DFT results

r2SCAN+rVV10 gives the reaction Si-H* + HfCp(NMe2)3 → Si-Hf(C5H5)(NMe2)2* + HNMe2 (HfCp(NMe2)3 = (cyclopentadienyl)tris(dimethylamido)hafnium) on Si(100)-(2×1):H with one H per dimer atom (1.18 nm² cell) a d_Hf-Si (new bond, product state) of 2.82 angstrom.